Simulation summary

formula & system & functional & remark & ⁷¹Ga NMR quadrupolar coupling parameter C_Q [MHz] \\
\hline
reduced-density amorphous InGaZnO4 (ρ = 5.24 g cm⁻³) & Ga atom (bonded to 4 O; 3.22 Å from the defect) at an O vacancy (charge 0; the missing O was bonded to 2 In and 1 Zn; nearest metals In at 1.6 Å, In at 1.7 Å, Zn at 2.2 Å, Ga at 3.2 Å and Zn at 3.3 Å) & HSE06 on r2SCAN geometries & such values missed their lab check; a learned potential made the glass & 26.9 \\